When the As_F defect in alpha-AlF3 in R-3c is calculated with r²SCAN, the distance from the As atom to its nearest neighbour, F (charge +4) is 1.75 Å, the displacement of the As atom from the lattice site (charge +4) is 1.16 Å, the distance from the As atom to its nearest neighbour, F (charge +3) is 1.80 Å, the displacement of the As atom from the lattice site (charge +3) is 1.12 Å, the distance from the As atom to its nearest neighbour, F (charge +2) is 2.26 Å and the displacement of the As atom from the lattice site (charge +2) is 1.30 Å.